Simulation summary

amorphous InGaZnO4 of low density (5.53 g/cm³), O atom (bonded to 2 In, 1 Ga and 1 Zn; 2.46 Å from the defect) at an O vacancy holding two H (charge 0; as two H on metals; the missing O was bonded to 4 In; nearest metals In at 2.1 Å, In at 2.3 Å, In at 2.3 Å, In at 2.5 Å and Zn at 3.5 Å) / LAK on r2SCAN geometries (remark: such values missed their lab check; a learned potential made the glass; the structure isn't a minimum in HSE06) / quadrupole coupling C_Q of ¹⁷O: 2.41 MHz